Computed values

| Compound | Symmetry | System | Method | Remark | Substitution energy E_sub [eV] |
|---|---|---|---|---|---|
| Ca2MgCu2 | P-3m1 | Cd substituting for Mg, 1 in 6 | HSE06 | - | -0.1 |
| Ti4Co7Ge6 | Im-3m, no. 229 | Li substitutional on Ti, 1-in-8 replacement | r2SCAN+SOC | doubtful: it includes the strain energy of another functional's geometry | 1.0 |